compound  space group  system  functional  remark  highest Γ-point phonon frequency [cm-1]
Co7Al  Fm-3m  -0.75% uniaxial strain along [001]  r2SCAN  without LO-TO splitting  380
cubic CsHgCl3  Pm-3m  -  r2SCAN  without LO-TO splitting  213